[HSE06 on r2SCAN geometries] Si:V (Fd-3m, [V] = 7.7×10²⁰ cm⁻³, 1.56% of Si sites), periodic array of neutral dopants, at the undoped r2SCAN lattice, no spin-orbit coupling (remark: not checked against measurements; unreliable, as the coarse k-mesh may polarize the carriers falsely; its carriers are neither clearly free nor bound): Ec(minority spin) − Ec(majority spin) = -0.017 eV